Calculated properties

ordered Hf0.5Zr0.5O2 [Pc], La–Sr defect pair (La_Zr–Sr_Hf), ordered alloy, lowest-energy configuration for each charge state by DD-r2SCAN (remark: the supercell may bias an open shell's anisotropy; not checked against measurements) → slope of the formation energy with tensile biaxial strain in the (001) plane (charge 0) -483 meV/%, slope of the formation energy with tensile strain under uniaxial stress along [100] (charge 0) -62 meV/%
monoclinic HfO2 [P21/c], La on Hf's site next to Ta on Hf's site, in its lowest form at each charge by HSE06 (remark: the supercell may bias an open shell's anisotropy; not checked against measurements) → slope of the formation energy with tensile biaxial strain in the (001) plane (charge -1, Fermi level at the valence band top) -249 meV/%, slope of the formation energy with tensile strain under uniaxial stress along [100] (charge -1, Fermi level at the valence band top) -114 meV/%
monoclinic ZrO2 [P21/c], La–Nb defect pair (La_Zr–Nb_Zr), lowest formation energy configuration for each q by r2SCAN (remark: the supercell may bias an open shell's anisotropy; not checked against measurements) → slope of the formation energy with tensile biaxial strain in the (001) plane (charge -1, Fermi level at the valence band top) -227 meV/%, slope of the formation energy with tensile strain under uniaxial stress along [100] (charge -1, Fermi level at the valence band top) -98 meV/%
α-Al2O3, La–Zr defect pair (La_Al–Zr_Al), lowest formation energy configuration for each q by HSE06 (remark: the supercell may bias an open shell's anisotropy; not checked against measurements) → slope of the formation energy with tensile biaxial strain in the (001) plane (charge 0) -1005 meV/%, slope of the formation energy with tensile strain under uniaxial stress along [100] (charge 0) -352 meV/%
zircon-type HfSiO4, Ti–vacancy defect pair (Ti_Hf–V_Si), lowest formation energy configuration for each q by DD-r2SCAN (remark: the supercell may bias an open shell's anisotropy; not checked against measurements) → slope of the formation energy with tensile biaxial strain in the (001) plane (charge -3, Fermi level at the valence band top) -45 meV/%, slope of the formation energy with tensile strain under uniaxial stress along [100] (charge -3, Fermi level at the valence band top, minimum over orientations) -29 meV/%, slope of the formation energy with tensile strain under uniaxial stress along [100] (charge -3, Fermi level at the valence band top, maximum over orientations) -13 meV/%